Simulation summary

crystal  space group  method  calculated minimum direct band gap [eV]  calculated band gap including spin-orbit coupling [eV]
C$_{10}$H$_{7}$Br$_{2}$NO$_{2}$  No. 2  HSE06  4.08  4.08
In$_{2}$GeS  No. 122  HSE06  0.69  0.67